Simulation summary

At the RPBE//rev-vdW-DF2 level, the reaction 5/2 ZrBr4(g) + Si2Cl6(g) + 5 H2(g) → ZrSi2(s) + 3/2 ZrCl4(g) + 10 HBr(g) (remark: this method missed its lab check, putting depositions too far uphill) shows an E_elec(products) − E_elec(reactants) of 7.70 eV, a free energy of reaction, ΔG_r, at 200 °C and a partial pressure of 1 bar for each gas of 5.43 eV, a free energy of reaction, ΔG_r, at 300 °C and a partial pressure of 1 bar for each gas of 4.99 eV and a free energy of reaction, ΔG_r, at 400 °C and a partial pressure of 1 bar for each gas of 4.57 eV. According to harmonic transition-state theory on r2SCAN+rVV10//rev-vdW-DF2, the reaction Ru(dmpd)2* → Ru(CH3C(CH2)CC(CH2)CH3)(dmpd)* + H* on Ru(10-11) (dmpd: 2,4-dimethylpentadienyl) (remark: the same calculation in rev-vdW-DF2 missed its lab check on barriers; the barrier may be far too high, as the path may not begin at the reactant's lowest pose) has a log10 k_fwd (s⁻¹) at 200 °C of 6.4, a log10 k_fwd (s⁻¹) at 300 °C of 7.5, a log10 k_fwd (s⁻¹) at 400 °C of 8.2 and a log10 of the reaction probability per gas-surface collision at 300 °C of 0.0. At the transition-state theory on HSE06-D3(BJ)//r2SCAN+rVV10 level, the etch step (*Si)2(*SiH)Si• + CHF3(g) → (*Si)2(*SiH)SiF + CHF2(g) (the dangling bond taking F from CHF3) on Si(100)-(2×1), with one H on each dimer atom (1.18 nm² cell) (remark: this method missed its lab check on barriers; semilocal DFT tends to lower or remove radicals' barriers) shows a log10 of the elementary-step rate per free surface site in s⁻¹ from the gas at p = 1 Torr and T = 25 °C of -18.8, a log10 of the elementary-step rate per free surface site in s⁻¹ from the gas at p = 1 Torr and T = 250 °C of -9.4, a log10 of the elementary-step rate per free surface site in s⁻¹ from the gas at p = 1 Torr and T = 600 °C of -4.2, a log₁₀ of the surface reaction rate constant k (s⁻¹) from the adsorbed state at 25 °C of -10.5 and a log₁₀ of the surface reaction rate constant k (s⁻¹) from the adsorbed state at 250 °C of -0.4. At the RPBE//rev-vdW-DF2 level, the reaction Rh(C2H4)2(acac)* → Rh(CH3C(O)CHC(CH2)O)(C2H4)2* + H* on Rh(111) precovered with 15.9 Si per nm² (1.57 nm² cell, acac: acetylacetonate) shows a reverse activation energy relative to the separately adsorbed products of 1.69 eV and a transition-state energy relative to the gas-phase reactant of 2.54 eV.